Calculated properties

Ga2BaSe4 in Cccm by HSE → calculated band gap 2.81 eV
Mg2ZnAs2 in P3m1, start: r²SCAN by GW (G0W0@r²SCAN) → calculated band gap 1.40 eV